Computed values

With HSE, we obtain for the (S_O + O_i) complex in α-quartz silicon dioxide (P3221, trigonal) (charge +1, spin 1/2, about C1 symmetry, nucleus: S with 1 O at 1.57 Å and 1 Si at 2.17 Å, part of the defect and with the most spin) (remark: the sign means little, as η is near 1) an e²Qq/h of ³³S of 38.6 MHz and an EFG asymmetry (V_xx − V_yy)/V_zz of 0.93.